Computed values

transition-state theory on r²SCAN+rVV10 predicts that a single Ge adatom on Cu(110) (remark: this method missed its lab check on barriers; the prefactor is assumed, and may be tenfold off) has a per-path rate constant for adatom exchange with a surface atom at 25 °C of 400000 s⁻¹, a per-path rate constant for adatom exchange with a surface atom at 100 °C of 9.3e+06 s⁻¹, a per-path rate constant for adatom exchange with a surface atom at 250 °C of 3.3e+08 s⁻¹ and a per-path rate constant for adatom exchange with a surface atom at 400 °C of 2.4e+09 s⁻¹.
transition-state theory on PBEsol with r²SCAN+rVV10's prefactor gives a single Mo adatom on 1.5% biaxially tensile-strained Au(111) (remark: not checked against measurements; the prefactor is assumed, and may be tenfold off) a per-path rate constant for adatom exchange with a surface atom at 25 °C of 11000 s⁻¹, a per-path rate constant for adatom exchange with a surface atom at 100 °C of 510000 s⁻¹, a per-path rate constant for adatom exchange with a surface atom at 250 °C of 3.9e+07 s⁻¹ and a per-path rate constant for adatom exchange with a surface atom at 400 °C of 4.3e+08 s⁻¹.
transition-state theory on PBEsol with r²SCAN+rVV10's prefactor gives a single W adatom on the Mo(110) surface alloy with 25 at.% Cu in the outermost layer (remark: not checked against measurements; the added element's arrangement is assumed; the prefactor is assumed, and may be tenfold off) a per-path rate constant for adatom exchange with a surface atom at 25 °C of 2e-05 s⁻¹, a per-path rate constant for adatom exchange with a surface atom at 100 °C of 0.054 s⁻¹, a per-path rate constant for adatom exchange with a surface atom at 250 °C of 430 s⁻¹ and a per-path rate constant for adatom exchange with a surface atom at 400 °C of 63000 s⁻¹.
transition-state theory on PBEsol with r²SCAN+rVV10's prefactor predicts that a single Co adatom on Ta(110) with Zn in a quarter of its top layer (remark: not checked against measurements; functionals disagree on its spin; the added element's arrangement is assumed; the prefactor is assumed, and may be tenfold off) has a per-path rate constant for adatom exchange with a surface atom at 25 °C of 2.9 s⁻¹, a per-path rate constant for adatom exchange with a surface atom at 100 °C of 860 s⁻¹, a per-path rate constant for adatom exchange with a surface atom at 250 °C of 560000 s⁻¹ and a per-path rate constant for adatom exchange with a surface atom at 400 °C of 2e+07 s⁻¹.
transition-state theory on PBEsol predicts that a single W adatom on the Ru(0001) surface alloy with 25 at.% Mg in the outermost layer (remark: not checked against measurements; the added element's arrangement is assumed; the prefactor is assumed, and may be tenfold off) has a per-path rate constant for adatom exchange with a surface atom at 25 °C of 5e-38 s⁻¹, a per-path rate constant for adatom exchange with a surface atom at 100 °C of 5.2e-28 s⁻¹, a per-path rate constant for adatom exchange with a surface atom at 250 °C of 1.3e-16 s⁻¹ and a per-path rate constant for adatom exchange with a surface atom at 400 °C of 2.9e-10 s⁻¹.
transition-state theory on PBEsol with r²SCAN+rVV10's prefactor predicts that isolated Mo(ads) on biaxially strained Al(111) (ε = −1.5%, compressive) (remark: not checked against measurements; the search for paths was incomplete; a saddle lies slightly off the traced path; functionals disagree on its spin; the prefactor is assumed, and may be tenfold off) has a per-path rate constant for adatom exchange with a surface atom at 25 °C of 720 s⁻¹, a per-path rate constant for adatom exchange with a surface atom at 100 °C of 63000 s⁻¹, a per-path rate constant for adatom exchange with a surface atom at 250 °C of 1e+07 s⁻¹ and a per-path rate constant for adatom exchange with a surface atom at 400 °C of 1.7e+08 s⁻¹.
transition-state theory on r²SCAN+rVV10 with PBEsol's prefactor gives a lone Zn ad-atom on Pd(100) (remark: this method missed its lab check on barriers; the slab's magnetism may be an artefact; the prefactor is assumed, and may be tenfold off) a per-path rate constant for adatom exchange with a surface atom at 25 °C of 0.0018 s⁻¹, a per-path rate constant for adatom exchange with a surface atom at 100 °C of 2.2 s⁻¹, a per-path rate constant for adatom exchange with a surface atom at 250 °C of 7500 s⁻¹ and a per-path rate constant for adatom exchange with a surface atom at 400 °C of 680000 s⁻¹.